Computed values

Task: estimate the r²SCAN+SOC result for a neutral Se vacancy (site 5 of 5) in Zn8SSe7 in Cm (32-atom cell, from the pure elements) (remark: doubtful: it includes the strain energy of another functional's geometry).
Answer: E<sub>form</sub> 3.87 eV

Q: What does DFT-HSE06 give for a neutral arsenic-site vacancy in BaRu<sub>2</sub>AsP in I4mm (25-atom host supercell, chemical potentials taken from the elemental phases) (remark: doubtful: it includes the strain energy of another functional's geometry)?
A: The E<sub>form</sub> is 5.00 eV.